Simulation summary

When Pb2SiGeC2 (space group P3m1) is calculated with DFT-PBEsol (remark: doubtful: the cell and its end members may not have kept one structure), the alloy formation enthalpy from the P3m1 parent compounds Pb2SiGe3 and Pb2SiC3 is -95.75 meV/atom.